First-principles data

compound; symmetry; case; theory; remark; net unpaired spin inside the atomic Voronoi polyhedron [electrons]
HfO2; Pca21; Ta on Hf's site next to Zr on Hf's site, charge 0, spin 1/2, about C1 symmetry, nucleus: Hf with 7 O at 2.04 to 2.25 Å, 3.52 Å from the atom with the most spin; DD-PBE0 on HSE06 geometries; the electron may be partly the host's own; 0.002